* surface dissociation step CH3CCHC(CH3)O* + * → CH3CCHCCH3* + O* on Al/Ir-terminated IrAl(110): rev-vdW-DF2 C-O distance in the transition state (breaking bond) 1.75 Å, magnitude of the transition state's imaginary frequency (rigid slab) 351 cm-1, net Bader charge on the adsorbate in the transition state -1.30 e, zero-point correction to the forward barrier -0.04 eV
* Ge(OH)3-OSiH3 + HF2⁻ reaction (aqueous, Ge-O cleavage, SiGe oxide cluster model), associative pathway, 3 additional explicit waters, etchant concentration 1 mol/L: LC-ωPBE-D3(BJ)/SMD//B3LYP-D4 (remark: this method missed its lab check; the change with temperature is unreliable) log10 of the Eyring rate per bond in s⁻¹ (80 °C, 1 mol/L of etchant) 4.8